## substrate-free ZrO2 film 5 cation layers thick, cut parallel to the (101) plane of the tetragonal P42/nmc crystal, indexed on a 3.6 × 3.6 × 5.2 Å cell, at +3% biaxial strain, bare
r2SCAN+rVV10 results
remark: not checked against measurements; it may have no barrier to the lower form; only metastable; the k-mesh can miss a band edge
ionization energy averaged over both surfaces: 6.93 eV
E_vac − E_CBM averaged over both faces: 2.67 eV
computed bandgap energy (counting any surface states): 4.26 eV

## 8-cation-layer unsupported (010) slab of polar Pmn2_1 HfO2, indexed on a 3.4 × 5.1 × 3.8 Å cell, bare
r2SCAN+rVV10 results
remark: not checked against measurements; it may have no barrier to the lower form; only metastable; the k-mesh can miss a band edge
ionization energy averaged over both surfaces: 8.23 eV
E_vac − E_CBM averaged over both faces: 3.58 eV
computed bandgap energy (counting any surface states): 4.65 eV

## M-phase (P21/c) Hf0.5Zr0.5O2 (100) film with 6 layers of metal ions and vacuum on both sides, Hf and Zr in alternate planes, with 1 H2O taken up on each face per 27 Å² cell
r2SCAN+rVV10 results
remark: not checked against measurements; sensitive to the arrangement of H; the k-mesh can miss a band edge
ionization energy averaged over both surfaces: 6.95 eV
E_vac − E_CBM averaged over both faces: 2.55 eV
computed bandgap energy (counting any surface states): 4.39 eV